Calculated properties

A neutral missing Al atom (next to 2 As and 2 P) in In₂Al₂P₃As (space group Amm2) (32-atom cell, from the pure elements) was studied in PBE, where its ΔEf equals 4.18 eV.
A neutral missing Ta atom in Li₂TaNbO₆ (space group R3) (40-atom cell, from the pure elements) was studied in AM05 (remark: doubtful: it includes the strain energy of another functional's geometry), where its ΔEf equals 17.10 eV.
Within PBE, a neutral missing In atom (3-fold site) in In₂AlNSb₂ (space group P3m1) (24-atom cell, from the pure elements) (remark: doubtful: it includes the strain energy of another functional's geometry) is found to have a ΔEf of 1.10 eV.
Neutral interstitial O in Ca₆HfO₈ (space group Fm3̄m) (30-atom cell, from the pure elements) was studied in PBEsol, where its ΔEf equals 0.79 eV.